According to DD-r2SCANH, Ga4AlP4As in Imm2 (+0.8% biaxial strain in the (010) plane) has a calculated band gap of 2.22 eV.
At the rMS-RPBEl level, LaYSn<sub>2</sub> in P4/mmm (keeping the LaYAl<sub>2</sub> lattice) shows a calculated band gap of 0.00 eV.
According to DD-PBE0, NaAuPbTe2 in P2/c has a calculated band gap of 1.47 eV.
At the HLE17 level, SnSiGe2 in P-4m2 (at 2 GPa) (remark: doubtful: the gap is so narrow that the bands may be crossed or inverted) shows a calculated band gap of 0.12 eV.